DFT results

formula	space group	theory	result
Ag₂HfTeO₆	R3	DD-RSH-CAM with spin-orbit coupling	calculated excess of the least direct gap over the band gap by DD-RSH-CAM 0.05 eV
Sr5Si2N6	C2/c	r²SCAN	density 4.45 g/cm³; energy above competing phases -57 meV/atom; cohesive energy 4.82 eV/atom